Computed values

r2SCAN+rVV10//rev-vdW-DF2 gives the reaction HCOOH* → HCOO* + H* on Ru(0001) precovered with 1.3 dmpd per nm² (1.59 nm² cell, dmpd: 2,4-dimethylpentadienyl) (remark: the same calculation in rev-vdW-DF2 missed its lab check on clean surfaces' barriers) an Ea from the adsorbed reactant of 0.13 eV and a reverse Ea relative to isolated adsorbed products of 1.52 eV.
optB88-vdW//rev-vdW-DF2 predicts that ZrHI₃* → ZrI₃* + H* on the Al-terminated D0₂₃ ZrAl₃(110) surface (remark: the same calculation in rev-vdW-DF2 missed its lab check) has an Ea from the adsorbed reactant of 0.55 eV.
RPBE//rev-vdW-DF2 predicts that the reaction SiH2Br2* → SiH2Br* + Br* on Mo(321) (remark: it probably has a faster way to split; the saddle is mainly another motion than the bond's breaking; further bonds break past the saddle) has an Ea from the adsorbed reactant of 0.06 eV and an Ea,app (from the gas-phase reactant) of 0.03 eV.
rev-vdW-DF2 gives the elementary step CO₂* → CO* + O* on the Al/Cu-terminated η2-CuAl(001) surface, with cell axes ordered b < c < a (remark: this method missed its lab check) an Ea from the adsorbed reactant of 0.82 eV and an Ea,app (from the gas-phase reactant) of -0.73 eV.